compound & space group & theory & surface energy of the lowest termination of the easiest face [J/m²] & work function of the lowest termination of the easiest face [eV] \\
\hline
Sc$_2$SbS & Pnma, No. 62 & DFT (r2SCAN) & 0.86 & 4.22 \\